First-principles data

[transition-state theory on optB88-vdW//r²SCAN+rVV10 (no better than guessing on published processes)] bare (100)-oriented TiN relative to amorphous Si3N4 with surface group densities of 4.3 nm⁻² for NH2 and 4.3 nm⁻² for NH, initial uptake of bis(ethylcyclopentadienyl)ruthenium after the inhibitor butylamine (100 Pa; a full layer wherever it stays), P_prec = 10 Pa (remark: r2SCAN+rVV10 missed its lab check on sticking probabilities; first steps on ideal surfaces, not a film's selectivity; one patch of a glass that a learned potential made; the limits are for a further step that takes 1 s or no time; the slab has a lower form; this approach missed its lab check on selectivity; uptake on Si3N4 is rough; uptake on TiN(100) is rough): lower limit of lg(r_TiN(100)/r_Si3N4) at 150 °C = -31.6, log10(r_TiN(100)/r_Si3N4) upper bound (150 °C) = -12.7